{"formula": "P diffusion along the Σ13 (31-40)[0001] symmetric tilt grain boundary in hcp Ru", "xc": "r2SCAN", "remark": "this method missed its lab check", "P_Ru–V_Ru pair migration barrier along [0001] [eV]": 1.53, "P_Ru–V_Ru pair migration barrier along [5-720] [eV]": 2.51, "P interstitial(cy) migration barrier along [0001] [eV]": 1.54, "P interstitial(cy) migration barrier along [5-720] [eV]": 1.91}